Calculations on the point defect As_Ge (next to 6 Pd and 3 Sc) in ScPdGe (space group P31m) (1 out of 9) with r2SCAN yield an energy of substitution of -0.3 eV.
Calculations on the point defect Pt_Ir⁰ in Zr₂IrPt₃Si₄ (space group P-4m2) (periodic cell with 40 atoms) with PBEsol yield a density of electronic states g(E) within roughly 0.4 eV on either side of the Fermi level of 0.288 states/eV per atom.
Calculations on the point defect Co_W in orthorhombic tungsten diphosphide (1 out of 12) with MACE-MPA-0 (machine-learned potential) yield an energy of substitution of 1.2 eV.
Calculations on the (100) surface of AgHg2AlS4 (space group I-42m) (14.4 Å film) with HSE06 yield an electron affinity χ of 5.0 eV.
Calculations on the (10-11) surface of Ir2Rh (space group P-3m1) (11.0 Å film) with HSE06 yield a density of electronic states g(E) within roughly 0.2 eV on either side of the Fermi level of 0.879 states/eV per atom.
Calculations on ScTiAg4 (space group P4/mmm) with HSE12 yield a magnetization M of 0.2 μB/atom.
Calculations on the point defect V_As⁰ in B₃P₂As (space group P3m1) (periodic cell with 24 atoms) with LAK (remark: doubtful: the moment doesn't fit the electron count, so bands are partly filled on this k-mesh) yield a total spin magnetic moment of the cell of 0.713 μB and a largest local spin magnetic moment μ_spin of 0.266 μB.
Calculations on a neutral Zn vacancy in Mg4Zn3O7 (space group R3) (28-atom cell) with PBEsol yield a total spin magnetic moment of the cell of 1.966 μB and a largest local spin magnetic moment μ_spin of 0.195 μB.
With Stillinger-Weber (force field), we obtain for ordered Zn₀.₇₅Hg₀.₂₅S₀.₇₅Se₀.₂₅ (space group Amm2) an average volume per atom of 22 A^3/atom.
With PBEsol, we obtain for Pt₂B(10-11) (space group P6₃/mmc) (7.3 Å thin film) an E_surf of 1.5 J/m².
With rev-vdW-DF2, we obtain for the point defect Sb_Mg (site 1 of 3) in Mg₃MoO₆ (space group R3) (1 out of 21) a calculated max. energy gap near EF of 2.420 eV and a calculated E_gap (HOMO-LUMO) of 0.000 eV.
With r2SCAN, we obtain for the point defect Y_Ca (site 1 of 3) in monocalcium silicate-walstromite (1 out of 6) a cell parameter a of 6.725 Å, a unit-cell parameter b of 6.698 Å, a length of lattice vector c of 9.289 Å, a ⟨d⟩ from the doped site to its 6 NNs of 2.311 Å and an atomic volume change ΔΩ/Ω0 of 1.181 %.
Calculations on CaNi₂O₅(100) (space group Pmmn) (3.6 Å thin film) with PBEsol yield an electron affinity χ of 5.0 eV.
With PBEsol, we obtain for Fr₃KBrCl₃ (space group Amm2) a transverse wave speed cT in a polycrystalline solid of 1.198 km/s and an elastic Debye temperature θD of 115.0 K.
With HSE06, we obtain for Ta substituting for Ti (14-fold site) in Ti3Ru (space group P4/mmm) (1 in 24) an energy of substitution of -0.2 eV.
Calculations on Ag₃Cu (space group P-6m2) with EAM (force field) yield an elastic stiffness constant C44 of 29.51 GPa, a Hill-averaged Poisson ratio of 0.360, a longitudinal wave velocity of the polycrystalline aggregate of 4.037 km/s, a transverse wave speed cT in a polycrystalline solid of 1.887 km/s and an elastic Debye temperature θD of 251.9 K.
Calculations on a slab cut parallel to the (11-20) plane of Sc₂Ag₂C (slab thickness of about 10 Å, surface indexed in the ordered cell) with r2SCAN yield a density of electronic states g(E) within roughly 0.2 eV on either side of the Fermi level of 0.467 states/eV per atom.
With SG4, we obtain for Ca substituting for Mg in Rb2MgZn2Se4 (space group C2/m) (1 in 4) (remark: doubtful: it includes the strain energy of another functional's geometry) an energy of substitution of -1.5 eV.
Calculations on Nb5VW4 (space group P4/mmm) with PBEsol yield a bulk modulus K of 234 GPa.
With HSE06, we obtain for the point defect Cuᵢ⁰ in RuCu₃Al₆ (space group P3m1) (pure-element reservoirs, 40-atom supercell) (remark: doubtful: it includes the strain energy of another functional's geometry) a defect formation enthalpy ΔHf of -0.4 eV.
With r2SCAN, we obtain for Nb₂Pt₃(001) (space group Immm) (7.1 Å thin film) a calculated bandgap energy of 0.0 eV.
Calculations on the point defect O_N (site 3 of 6) in Ta₃Nb₄CN₆ (space group I4mm) (x_O = 16.7%) with PBEsol+DMFT yield a largest local d moment surviving at long times in the paramagnet of 0.098 μB and a highest instantaneous on-site magnetic moment of the d electrons of 1.604 μB.
With LAK, we obtain for Al5B20CN24 (space group P1) a calculated max. energy gap near EF of 3.204 eV and a calculated E_gap (HOMO-LUMO) of 0.782 eV.
Calculations on the point defect Mo_W⁰ in VWMoRu (space group F-43m) (periodic cell with 32 atoms) with mBEEF yield a density of electronic states g(E) within roughly 0.4 eV on either side of the Fermi level of 0.945 states/eV per atom.